formula, case, functional, remark, result
solid C4H9F3Si (SMILES C[Si](C)(C)C(F)(F)F), "molecular crystal, space group P21/m, 2 formula units per primitive cell", rev-vdW-DF2, this method missed its lab check on differences between like compounds; this functional's sublimation energies depend on the pseudopotentials, magnitude of the static lattice energy (vibrations neglected) 55.3 kJ/mol; enthalpy of sublimation at 298 K 50.2 kJ/mol; negative of the intermolecular lattice energy 56.1 kJ/mol; single-molecule energy change on optimisation in vacuo from the solid-state geometry -0.8 kJ/mol
Pt(acac)2 adsorbed on Si-terminated PtSi(011) (axes b < a < c), acac: acetylacetonate, optB88-vdW//rev-vdW-DF2, the same calculation in rev-vdW-DF2 missed its lab check, E_ads (negative if bound) -2.31 eV; formation energy w.r.t. Pt(s) + CH4(g) + H2O(g) + H2(g) 9.60 eV
4H-SiC, "H–vacancy defect pair (H_i–V_Si), 4H polytype, charge -1, spin 1, on the hexagonal site of Si, about C3v symmetry, nucleus: C with 1 H at 1.10 Å and 3 Si at 1.86 Å, 3.31 Å from the atom with the most spin", PBEsol on HSE06 geometries, -, "carbon-13 contact hyperfine coupling -3.11 MHz; dipolar part of the ¹³C hyperfine interaction, (A∥ − A_iso)/2 -0.13 MHz; net spin within the atom's Voronoi cell 0.010 electrons"
amorphous In-Ga oxide (In:Ga = 1:2), "Ga atom (bonded to 4 O; 3.31 Å from the defect) at an O vacancy holding two H (charge +2; as one H on metal and a hydroxyl; the missing O was bonded to 4 Ga; nearest metals Ga at 1.8 Å, Ga at 2.0 Å, Ga at 2.2 Å, Ga at 2.2 Å and Ga at 3.3 Å)", r2SCAN, "not checked against measurements; a learned potential made the glass; without the cell's charged background, about 0.2 eV higher per unit of positive charge; with the core hole its sign may differ", "Ga 1s binding energy shift without final-state effects, relative to the Ga average in the defect-free film -0.15 eV; initial-state ΔBE(Ga 1s) vs. the same atom without the defect -0.19 eV"
V_O near an interface of HfO2/SiO2/Si(001), "in amorphous HfO2, 1.1 Å from the first SiO2/HfO2 interface (interface 2), site coordinated by 3 Hf", HSE06, one site in one model, integrated spin density in charge state 0 0.00 μ_B; nearest Hf–Hf spacing across the vacancy for q = 0 3.27 Å
w-GaN:Sc with Sc at 41.7% of cation sites, "(0001) film, biaxial strain ε = -2%, one quasi-random cation arrangement in a Ga28Sc20N48 cell", LDA, not checked against measurements, a 3.237 Å; c 5.253 Å
gaseous Zr(NMe2)(OH)2, name: (dimethylamido)dihydroxozirconium, CCSD(T)//ωB97X-D3(BJ), not checked against measurements; more diffuse functions might bind the anion more, AEA 0.37 eV; VDE (anion) 0.40 eV
amorphous In-Ga-Zn oxide (In:Ga:Zn = 2:1:3), "O atom (neighbours Zn at 1.99 Å (which has 4 O), In at 2.18 Å (5 O), In at 2.20 Å (4 O), In at 2.21 Å (6 O); 3.35 Å from the defect) at an O vacancy holding one H (charge 0; as H on metal; the missing O was bonded to 2 In and 2 Zn; nearest metals Zn at 1.9 Å, In at 2.0 Å, Zn at 2.0 Å, In at 2.5 Å and In at 3.5 Å)", HSE06 on r2SCAN geometries, a learned potential made the glass; it may ionize in a larger cell; this form is never the stable one in HSE06, local s spin magnetization inside the PAW sphere 0.016 electrons; p-orbital spin population in the atom's PAW sphere 0.058 electrons
"anion dissociation (SiI4⁻ → SiI3⁻ + I, gas phase)", -, ωB97M-V//ωB97X-D3(BJ), not checked against measurements, E_diss at 0 K 1.22 eV
RuCp2 adsorbed on Ru(0001) precovered with 7.5 H per nm², 1.59 nm² surface supercell, rev-vdW-DF2, this method missed its lab check on clean surfaces, E_ads (negative if bound) -1.05 eV; ΔE_ads relative to the clean surface (positive = weaker adsorption) 0.09 eV
amorphous SiO2 with an areal OH density of 4.1 groups/nm², "reaction O-H* + (O)2Si(SiCl3)Cl* → (O)3Si(SiCl3)* + HCl (later ligand exchange; following O-H* + Si2Cl6 → O-Si(SiCl3)Cl2* + HCl and then O-H* + O-Si(SiCl3)Cl2* → (O)2Si(SiCl3)Cl* + HCl; the grafted Si is bonded to two O of the surface; SiCl3 = trichlorosilyl), surface cell area 1.45 nm²", r2SCAN+rVV10, this method missed its lab check on barriers; may be largely strain; one patch of a glass that a learned potential made, E_act 2.76 eV; ΔE‡_rev (adsorbed products) 0.91 eV
Si substituting for W at the (114)[1-10] symmetric tilt grain boundary in C11b WSi2, one antisite atom per 0.82 nm², PBEsol, not checked against measurements, "Rice-Wang change in cleavage energy per antisite atom, negative when the antisite atom embrittles, with the atom at its minimum-energy site on either fracture surface -2.13 eV"
Σ19 (331)[1-10] symmetrical tilt grain boundary in body-centered cubic tungsten, -, r2SCAN, not checked against measurements, "reversible work of separation into plain, relaxed crystal faces 4.81 J/m²; ideal work of cleavage of the bulk crystal on the GB planes 7.63 J/m²"
"silicon-doped tetragonal-phase Hf0.5Zr0.5O2 (P42/nmc), doping level 6.25% of cation sites", "film constrained in plane to the (001) net of the polar phase, biaxially strained by -3%, own lowest-energy orientation, alloy modeled by one Hf15Zr15Si2O64 SQS", r2SCAN+rVV10, "the tetragonal cell is distorted, and is tetragonal only on average", mass density 8.095 g/cm³; effective IR-active phonon frequency 279 cm-1
isolated neutral Mg–Co atom pair, "ΔE = E_pair − ΣE_atom, lowest electronic state identified", scalar-relativistic CCSD(T), "not checked against measurements; less sure, as one determinant describes the pair poorly", interaction energy ΔE_int at 1.1 Å 33.47 eV; interaction energy ΔE_int at 1.5 Å 7.015 eV
amorphous In-Ga-Zn oxide (In:Ga:Zn = 2:3:1), "11 O atoms (those within 4 Å of the defect) at interstitial H (charge -1; as H on metal; nearest metals Ga at 1.5 Å, Ga at 1.9 Å, Ga at 3.1 Å, Ga at 3.6 Å and In at 3.8 Å)", r2SCAN, "not checked against measurements; a learned potential made the glass; usually not the lowest form at this charge; includes a lasting rearrangement of the glass; without the cell's charged background, about 0.2 eV higher per unit of positive charge", mean initial-state O 1s core-level shift (CLS) in binding energy vs. the same atoms without the defect -0.05 eV